Calculated properties

Crystal; Symmetry; System; Method; Remark; Result
Sc4Pt2AgCu; R-3m; neutral Pt vacancy, 32-atom cell; r²SCAN+SOC; -; density of states within about 0.4 eV of the Fermi level 0.636 states/eV per atom
Al4Cu3Co; P4/mmm; (110) surface, thickness t = 10.3 Å; DFT-r2SCAN; -; "mean distance to the nearest neighbour 2.502 Å; distance between the film's outermost nuclei 8.408 Å; shortest distance between two atoms 2.426 Å"
TlNaCs2F6; Fm-3m; Au replacing Tl (AuTl), site fraction 1/4; r²SCANh; doubtful; theoretical widest gap near the Fermi level 2.736 eV
Sr2SbBr; I41/amd; (110) surface, thickness t = 9.2 Å; DFT-PBEsol; -; electron affinity 2.72 eV
CrWNb2C2; P4mm; (110) surface, thickness t = 4.4 Å; DFT-PBEsol; -; surface energy 2.55 J/m²
Y2MgCa; P4mm; neutral Y vacancy (VY) (next to 4 Ca and 8 Y), 32-atom supercell; DFT-r2SCAN; -; density of states within about 0.4 eV of the Fermi level 1.281 states/eV per atom
Ga4InPt3La2; C222; Cd replacing Ga (CdGa) (site 1 of 3), site fraction 1/12; rev-vdW-DF2; doubtful: it includes the strain energy of another functional's geometry; substitution energy 1.19 eV
Pt7HfCa2P3; I-4m2; neutral Hf-on-Ca antisite defect (HfCa), 26-atom cell, μi = μi(pure element); PET-OMat-S (machine-learned potential); -; defect formation energy 1.22 eV